crystal	space group	case	method	result
Sr2Pd2Mn2Si3Ge	C2, no. 5	-	optB86b-vdW	N(E) within ~0.4 eV of EF 0.657 states/eV per atom; spin polarization near the Fermi level -1.35 %; largest atomic spin magnetic moment 2.768 μ_B
Si2SeS3	P2_1, no. 4	-	rVV10	bulk elastic modulus 19 GPa
Sr3PdAs4	Immm	+2.4% biaxial strain in the (001) plane	HSE06	strain-induced change in total energy 8.993 meV/atom; mean in-plane stress σ∥ (positive = tensile) 2.154 GPa
CsRbSn2O3	R-3m, no. 166	under biaxial strain of -0.8% in the (10-10) plane	r2SCAN	minimum optical phonon frequency ω_min at the Γ point (imaginary modes negative) 50.91 cm⁻¹